DFT results

m-hafnium dioxide, fluorine at the oxygen position paired with a nitrogen interstitial (F_O–N_i), most stable configuration of each charge state by HSE06 (remark: not checked against measurements) => ΔE^f (q = 0, hydrostatic, ΔV/V0 = -1.5%) 129 meV, ΔE^f (q = 0, hydrostatic, ΔV/V0 = +1.5%) -112 meV, formation enthalpy change of the defect in charge state 0 with -2% equibiaxial strain in the (001) plane 46 meV, formation enthalpy change of the defect in charge state 0 with +2% equibiaxial strain in the (001) plane -48 meV, ΔEf (q = 0) at -1% strain under uniaxial stress along [100] 38 meV, ΔEf (q = 0) at +1% strain under uniaxial stress along [100] -34 meV
3C-SiC (F-43m), N on C's site next to a vacancy of C, in its lowest form at each charge by HSE06 (remark: not checked against measurements) => ΔE^f (q = 0, hydrostatic, ΔV/V0 = -1.5%) -69 meV, ΔE^f (q = 0, hydrostatic, ΔV/V0 = +1.5%) 56 meV, change in defect formation energy at -1% strain under uniaxial stress along [110] for charge state 0, most favorable orientation -189 meV, change in defect formation energy at +1% strain under uniaxial stress along [110] for charge state 0, most favorable orientation -110 meV